[r2SCAN+rVV10] C₁₈H₃₆F₆N₄NiO₆S₄ (space group #2): electron mass (at 22° from [01−1]) = 21 m_e
[r2SCAN+rVV10] C₄H₉N₄Sb (space group #2): electron mass (at 10° from a) = 0.83 m_e, electron mass (at 3° from b) = 1.4 m_e, electron mass (at 2° from the normal to the ab plane) = 5.0 m_e
[r2SCAN+U] potassium zinc nickel fluoride (K₃Zn₂NiF₉) (space group #164): electron mass (in the ab plane) = 4.7 m_e
[DFT-r2SCAN] yttrium orthoscandate (YScO₃) (space group #62): electron mass (along b) = 1.8 m_e, electron mass (along a) = 3.5 m_e, electron mass (along c) = 5.0 m_e
[DFT-r2SCAN] Ag₅SiO₄ (space group #58): electron mass (along c) = 0.57 m_e, electron mass (along a) = 0.62 m_e, electron mass (along b) = 0.75 m_e
[r2SCAN+rVV10] strontium calcium magnesium bromide (SrCa₂MgBr₈) (space group #10): electron mass (along [101]) = 0.61 m_e, electron mass (across that direction) = 0.42 m_e
[r2SCAN+rVV10] Zr₃BrCl₇ (space group #156): electron mass (in the ab plane) = 3.7 m_e
[r2SCAN+U+rVV10] thallium lead manganese chloride (TlPbMn₂Cl₈) (space group #147): electron mass (in the ab plane) = 0.99 m_e, electron mass (along c) = 0.22 m_e
[DFT-r2SCAN] Cs₂ZnSiO₄ (space group #36): electron mass (along b) = 0.38 m_e, electron mass (along a) = 0.42 m_e, electron mass (along c) = 0.43 m_e
[r2SCAN+U+rVV10] barium manganese bromide (BaMnBr₆) (space group #15): electron mass (at 3° from c) = 1.2 m_e, electron mass (along b) = 1.4 m_e, electron mass (at 3° from the normal to the bc plane) = 2.7 m_e
[r2SCAN+U+rVV10] V₂OF₇ (space group #8): electron mass (along c) = 3.7 m_e, electron mass (along b) = 40 m_e
[r2SCAN+U] SrMn₂(PO₄)₂ (space group #148): electron mass (in the ab plane) = 0.47 m_e, electron mass (along c) = 0.50 m_e
[r2SCAN+U] FeIn2PuO8 (space group Cmmm): electron mass (along c) = 1.9 m_e, electron mass (along a) = 4.4 m_e, electron mass (along b) = 6.0 m_e
[r2SCAN+rVV10] GaSnI₂Cl (space group #63): electron mass (along c) = 0.40 m_e, electron mass (along b) = 0.46 m_e, electron mass (along a) = 0.56 m_e
[DFT-r2SCAN] gadolinium magnesium aluminum sulfide (Gd₃MgAlS₇) (space group #173): electron mass (along c) = 46 m_e
[r2SCAN+U+rVV10] cesium manganese gold bromide (Cs₂MnAuBr₆) (space group #139): electron mass (in the ab plane) = 0.36 m_e, electron mass (along c) = 15 m_e
[DFT-r2SCAN] CaTaAsO₆ (space group #163): electron mass (in the ab plane) = 0.66 m_e, electron mass (along c) = 3.4 m_e
[r2SCAN+rVV10] rubidium lithium uranium selenide (RbLiU₂Se₅) (space group #140): electron mass (in the ab plane) = 2.6 m_e, electron mass (along c) = 45 m_e
[r2SCAN+rVV10] Sr3P2S8 (space group R-3c): electron mass (in the ab plane) = 2.5 m_e, electron mass (along c) = 0.65 m_e
[r2SCAN+rVV10] Na₂BeGeTe₄ (space group #82): electron mass (in the ab plane) = 1.2 m_e, electron mass (along c) = 0.65 m_e
[r2SCAN+U] ScIn2VO6 (space group R3): electron mass (in the ab plane) = 0.47 m_e, electron mass (along c) = 0.68 m_e
[DFT-r2SCAN] Ba₂PbB₆O₁₂ (space group #167): electron mass (in the ab plane) = 1.5 m_e, electron mass (along c) = 1.5 m_e
[r2SCAN+rVV10] CsLuSe2 (space group R-3m): electron mass (in the ab plane) = 0.40 m_e, electron mass (along c) = 0.53 m_e
[r2SCAN+rVV10] C₁₄H₈Br₆ (space group #2): electron mass (at 25° from a) = 2.0 m_e, electron mass (at 12° from [11−1]) = 5.3 m_e, electron mass (at 19° from b) = 8.8 m_e